First-principles data

1. 4H-silicon carbide: PBEsol's harmonic phonons band-gap ZPR (fixed lattice) -183 meV, vibrational correction to E<sub>g</sub> at 300 K and fixed lattice constants -214 meV